We ran AM05 on monoclinic SrSn₂Br₅Cl (Cm, no. 8) (on the lattice of SrPb2Br5Cl) and found that its theoretical minimum direct band gap is 2.761 eV.
We ran HSE06 on monoclinic LiLu₂RuO₆ (P2₁/c, no. 14) and found that its theoretical E_g is 2.22 eV.
We ran HSE06 on orthorhombic Nb₃Mo₃NiAl (Pmm2, no. 25) (remark: doubtful: it includes the strain energy of another functional's geometry) and found that its formation energy from the elements is -0.06 eV per atom.
We ran r2SCAN on MoPt2Zn (P4/mmm) (on the lattice of MoRh2Zn) and found that its average nearest-neighbor distance is 2.626 angstrom and its average of the 12 shortest interatomic distances from the Pt site is 2.709 angstrom.
When FeB-type lanthanum monosilicide (Pnma, no. 62) is calculated with r2SCAN, the formation energy from the elements is -0.80 eV per atom. In experiments on it, the formation enthalpy is -130 kJ/mol, or -0.65 eV/atom (298 K).
When cubic PdIn₂ (Fm3̄m, no. 225) is calculated with PBEsol (remark: without LO-TO splitting), the highest phonon wavenumber at q = 0 (without LO–TO splitting) is 154 cm⁻¹.
We ran r2SCAN+rVV10 on rhombohedral NaNCO (R3m, no. 160) and found that its effective mass of electrons is 0.62 m_e.
When GaAlAs2 (R3m) is calculated with r2SCAN, the mean atomic volume is 22.8 Å3/atom.